Simulation summary

r2SCAN on HSE06 geometries run on sapphire (Al₂O₃), C(O)-Cuᵢ pair, charge +1, spin 1, about C1 symmetry, nucleus: Cu with 1 C at 1.89 Å, 5 O at 1.98 to 2.11 Å and 2 Al at 2.21 to 2.27 Å, part of the defect, 1.89 Å from the atom with the most spin (remark: transition-metal guests' couplings missed their lab check; much of the isotropic part may be the PAW potential's error; the orbital term is left out, and may be large) finished: Fermi contact contribution to the ⁶³Cu hyperfine coupling = 141 MHz
PBEsol on HSE06 geometries run on wurtzite ZnO, Cu(Zn)-Mg(Zn) pair, charge 0, spin 1/2, about C1 symmetry, nucleus: Cu with 4 O at 1.89 to 2.04 Å, part of the defect and with the most spin (remark: transition-metal guests' couplings missed their lab check; much of the isotropic part may be the PAW potential's error; the orbital term is left out, and may be large) finished: Fermi contact contribution to the ⁶³Cu hyperfine coupling = -159 MHz
DD-PBE0 on HSE06 geometries run on monoclinic HfO2 (P21/c), Ba on Hf's site next to interstitial Cu, charge 0, spin 1/2, about C1 symmetry, nucleus: Cu with 4 O at 1.90 to 1.93 Å and 2 Hf at 2.55 to 2.56 Å, part of the defect and with the most spin (remark: transition-metal guests' couplings missed their lab check; much of the isotropic part may be the PAW potential's error; the orbital term is left out, and may be large) finished: Fermi contact contribution to the ⁶³Cu hyperfine coupling = -368 MHz